DFT results

1. La2ReO5 in I4/m: r²SCAN per-atom electron population of the occupied O(2p) states 4.8, normalized first moment of the occupied O 2p projected density of states about the VBM -3.31 eV
2. CsGaF4 in P4/mmm: r²SCAN per-atom electron population of the occupied Cs(5p) states 5.9, normalized first moment of the occupied Cs 5p projected density of states about the VBM -4.22 eV, per-atom electron population of the occupied Ga(4s) states 0.4, normalized first moment of the occupied Ga 4s projected density of states about the VBM -5.10 eV, per-atom electron population of the occupied Ga(4p) states 0.6, normalized first moment of the occupied Ga 4p projected density of states about the VBM -3.09 eV
3. CFC-12 (CCl₂F₂) in Fdd2: r2SCAN+rVV10 per-atom electron population of the occupied C(2p) states 1.4, normalized first moment of the occupied C 2p projected density of states about the VBM -6.72 eV, per-atom electron population of the occupied Cl(3p) states 5.0, normalized first moment of the occupied Cl 3p projected density of states about the VBM -1.31 eV, per-atom electron population of the occupied F(2p) states 5.3, normalized first moment of the occupied F 2p projected density of states about the VBM -4.75 eV
4. Pt₈WV₂ in C2/m: r²SCAN per-atom electron population of the occupied V(3d) states 3.8, DOS-weighted average of E − EF over occupied V 3d states -2.18 eV, per-atom electron population of the occupied W(5d) states 4.8, DOS-weighted average of E − EF over occupied W 5d states -3.74 eV, per-atom electron population of the occupied Pt(5d) states 8.9, DOS-weighted average of E − EF over occupied Pt 5d states -3.95 eV
5. CaRhIrSn2 in P4/nmm: r²SCAN per-atom electron population of the occupied Sn(5p) states 2.8, DOS-weighted average of E − EF over occupied Sn 5p states -3.46 eV
6. DyRuGa3 in Pm-3m: r²SCAN per-atom electron population of the occupied Ga(4p) states 2.0, DOS-weighted average of E − EF over occupied Ga 4p states -3.23 eV
7. Ba(ClO₄)₂·3H₂O in P6₃/m: r²SCAN per-atom electron population of the occupied O(2p) states 4.8, normalized first moment of the occupied O 2p projected density of states about the VBM -2.78 eV
8. Ir₄Dy₃Ge₁₃ in Pm3̄n: r²SCAN per-atom electron population of the occupied Dy(5d) states 2.2, DOS-weighted average of E − EF over occupied Dy 5d states -3.71 eV, per-atom electron population of the occupied Ir(5d) states 8.0, DOS-weighted average of E − EF over occupied Ir 5d states -3.75 eV, per-atom electron population of the occupied Ge(4s) states 1.5, DOS-weighted average of E − EF over occupied Ge 4s states -8.72 eV
9. Co₃Ni₂CuS₈ in R3m: r²SCAN per-atom electron population of the occupied S(3p) states 4.5, DOS-weighted average of E − EF over occupied S 3p states -4.28 eV
10. Ba2Pd4CuGe3 in P-4m2: r²SCAN per-atom electron population of the occupied Ge(4s) states 1.6, DOS-weighted average of E − EF over occupied Ge 4s states -8.53 eV, per-atom electron population of the occupied Ge(4p) states 3.1, DOS-weighted average of E − EF over occupied Ge 4p states -2.82 eV
11. TiMo2Ga in Ama2: r²SCAN per-atom electron population of the occupied Ti(3d) states 2.9, DOS-weighted average of E − EF over occupied Ti 3d states -1.58 eV, per-atom electron population of the occupied Mo(4d) states 5.3, DOS-weighted average of E − EF over occupied Mo 4d states -2.07 eV, per-atom electron population of the occupied Ga(4s) states 1.1, DOS-weighted average of E − EF over occupied Ga 4s states -7.21 eV
12. C₁₀H₆Cl₃NO₂S in P1̄: r2SCAN+rVV10 per-atom electron population of the occupied C(2p) states 2.5, normalized first moment of the occupied C 2p projected density of states about the VBM -5.74 eV, per-atom electron population of the occupied H(1s) states 0.7, normalized first moment of the occupied H 1s projected density of states about the VBM -5.63 eV, per-atom electron population of the occupied O(2p) states 4.4, normalized first moment of the occupied O 2p projected density of states about the VBM -4.53 eV
13. La2IrGa in P21/m: r²SCAN per-atom electron population of the occupied Ga(4s) states 1.3, DOS-weighted average of E − EF over occupied Ga 4s states -6.16 eV, per-atom electron population of the occupied Ga(4p) states 2.0, DOS-weighted average of E − EF over occupied Ga 4p states -1.93 eV
14. CoBaGe in P4/nmm: r2SCAN+rVV10 per-atom electron population of the occupied Ba(5p) states 6.0, DOS-weighted average of E − EF over occupied Ba 5p states -13.98 eV, per-atom electron population of the occupied Co(3d) states 7.9, DOS-weighted average of E − EF over occupied Co 3d states -2.14 eV, per-atom electron population of the occupied Ge(4s) states 1.6, DOS-weighted average of E − EF over occupied Ge 4s states -8.61 eV
15. Dy₂Mo₃O₁₀(SeO₃)₂·H₂O in P2₁/m: r²SCAN per-atom electron population of the occupied Se(4p) states 2.1, normalized first moment of the occupied Se 4p projected density of states about the VBM -4.93 eV, per-atom electron population of the occupied O(2p) states 4.8, normalized first moment of the occupied O 2p projected density of states about the VBM -3.19 eV
16. PdCaGeO₅ in C2/c: r²SCAN per-atom electron population of the occupied O(2p) states 5.0, normalized first moment of the occupied O 2p projected density of states about the VBM -3.73 eV
17. Zn₂Ru₄FeGe in P4/mmm: r²SCAN per-atom electron population of the occupied Ge(4s) states 1.3, DOS-weighted average of E − EF over occupied Ge 4s states -9.71 eV, per-atom electron population of the occupied Ge(4p) states 2.9, DOS-weighted average of E − EF over occupied Ge 4p states -4.43 eV
18. Sr3FeSbO7 in I4mm: r2SCAN+U per-atom electron population of the occupied Fe(3d) states 5.7, normalized first moment of the occupied Fe 3d projected density of states about the VBM -5.51 eV, per-atom electron population of the occupied Sb(5s) states 0.6, normalized first moment of the occupied Sb 5s projected density of states about the VBM -9.52 eV, per-atom electron population of the occupied Sb(5p) states 1.0, normalized first moment of the occupied Sb 5p projected density of states about the VBM -6.36 eV
19. Y2Rh5SnSi2 in P4/mbm: r²SCAN per-atom electron population of the occupied Y(4d) states 2.0, DOS-weighted average of E − EF over occupied Y 4d states -3.37 eV, per-atom electron population of the occupied Rh(4d) states 8.4, DOS-weighted average of E − EF over occupied Rh 4d states -3.19 eV, per-atom electron population of the occupied Sn(5s) states 1.3, DOS-weighted average of E − EF over occupied Sn 5s states -8.32 eV
20. ytterbium (Yb) in Fm3̄m: r²SCAN per-atom electron population of the occupied Yb(5d) states 1.5, DOS-weighted average of E − EF over occupied Yb 5d states -1.24 eV, per-atom electron population of the occupied Yb(4f) states 13.8, DOS-weighted average of E − EF over occupied Yb 4f states -0.38 eV
21. Sr2BiRuO6 in P21/c: r²SCAN per-atom electron population of the occupied Bi(6s) states 1.7, normalized first moment of the occupied Bi 6s projected density of states about the VBM -8.62 eV, per-atom electron population of the occupied Bi(6p) states 1.3, normalized first moment of the occupied Bi 6p projected density of states about the VBM -4.76 eV, per-atom electron population of the occupied Ru(4d) states 5.6, normalized first moment of the occupied Ru 4d projected density of states about the VBM -4.37 eV
22. GaY₄Sb in C2/c: r²SCAN per-atom electron population of the occupied Sb(5s) states 1.5, DOS-weighted average of E − EF over occupied Sb 5s states -9.90 eV, per-atom electron population of the occupied Sb(5p) states 3.8, DOS-weighted average of E − EF over occupied Sb 5p states -3.19 eV
23. Pd₄ScLa₂Si₃ in P4̄m2: r²SCAN per-atom electron population of the occupied La(5d) states 2.2, DOS-weighted average of E − EF over occupied La 5d states -2.40 eV, per-atom electron population of the occupied La(4f) states 0.2, DOS-weighted average of E − EF over occupied La 4f states -2.07 eV, per-atom electron population of the occupied Sc(3d) states 1.8, DOS-weighted average of E − EF over occupied Sc 3d states -2.33 eV
24. V₅SbP₆O₂₄ in P1: r2SCAN+U per-atom electron population of the occupied P(3p) states 1.0, normalized first moment of the occupied P 3p projected density of states about the VBM -6.91 eV, per-atom electron population of the occupied O(2p) states 5.0, normalized first moment of the occupied O 2p projected density of states about the VBM -4.74 eV
25. BeLiRbCl₄ in P2₁/m: r²SCAN per-atom electron population of the occupied Rb(4p) states 6.0, normalized first moment of the occupied Rb 4p projected density of states about the VBM -9.10 eV, per-atom electron population of the occupied Cl(3p) states 5.5, normalized first moment of the occupied Cl 3p projected density of states about the VBM -1.78 eV
26. AcPbCsSe₃ in P2₁/m: r2SCAN+rVV10 per-atom electron population of the occupied Cs(5p) states 6.0, normalized first moment of the occupied Cs 5p projected density of states about the VBM -7.98 eV, per-atom electron population of the occupied Pb(6s) states 1.8, normalized first moment of the occupied Pb 6s projected density of states about the VBM -7.18 eV, per-atom electron population of the occupied Pb(6p) states 1.9, per-atom electron population of the occupied Ac(6d) states 1.8
27. NbNi3Pd2 in Cmmm: r²SCAN per-atom electron population of the occupied Nb(4d) states 4.2, DOS-weighted average of E − EF over occupied Nb 4d states -3.41 eV, per-atom electron population of the occupied Ni(3d) states 8.8, DOS-weighted average of E − EF over occupied Ni 3d states -1.78 eV, per-atom electron population of the occupied Pd(4d) states 9.3, DOS-weighted average of E − EF over occupied Pd 4d states -3.64 eV
28. In₅RuSc₆ in Cmmm: r²SCAN per-atom electron population of the occupied Sc(3d) states 1.9, DOS-weighted average of E − EF over occupied Sc 3d states -1.90 eV, per-atom electron population of the occupied Ru(4d) states 7.4, DOS-weighted average of E − EF over occupied Ru 4d states -2.27 eV, per-atom electron population of the occupied In(5s) states 1.2, DOS-weighted average of E − EF over occupied In 5s states -6.27 eV
29. CoY₂BaO₅ in Pnma: r2SCAN+U per-atom electron population of the occupied O(2p) states 5.1, normalized first moment of the occupied O 2p projected density of states about the VBM -2.49 eV
30. Zr₄C₃As in P6₃/mmc: r²SCAN per-atom electron population of the occupied Zr(4d) states 2.8, per-atom electron population of the occupied C(2p) states 3.3, DOS-weighted average of E − EF over occupied C 2p states -2.98 eV, per-atom electron population of the occupied As(4s) states 1.5, DOS-weighted average of E − EF over occupied As 4s states -11.09 eV, per-atom electron population of the occupied As(4p) states 3.7
31. C₂₂H₁₃BrO₃ in P1̄: r2SCAN+rVV10 per-atom electron population of the occupied C(2p) states 2.7, normalized first moment of the occupied C 2p projected density of states about the VBM -4.89 eV, per-atom electron population of the occupied H(1s) states 0.7, normalized first moment of the occupied H 1s projected density of states about the VBM -5.40 eV, per-atom electron population of the occupied O(2p) states 4.6, normalized first moment of the occupied O 2p projected density of states about the VBM -3.44 eV
32. rubidium tetrachlorochromate(II) (Rb₂CrCl₄) in I4/mmm: r2SCAN+U+rVV10 per-atom electron population of the occupied Rb(4p) states 6.0, DOS-weighted average of E − EF over occupied Rb 4p states -11.86 eV, per-atom electron population of the occupied Cr(3d) states 4.6, DOS-weighted average of E − EF over occupied Cr 3d states -2.96 eV, per-atom electron population of the occupied Cl(3p) states 5.7, DOS-weighted average of E − EF over occupied Cl 3p states -4.59 eV